[rVV10] orthorhombic silicon disulfide in #72, Rh replacing Si (Rh_Si), 6.25% Rh: net spin magnetic moment per cell = 1 μ_B, maximum spin magnetic moment on a single atom = 0.401 μ_B